Calculated properties

## CoMo2Si2 [C2/m]
DFT-r2SCAN results
mean distance from the Mo site to its first shell of neighbours: 2.660 Å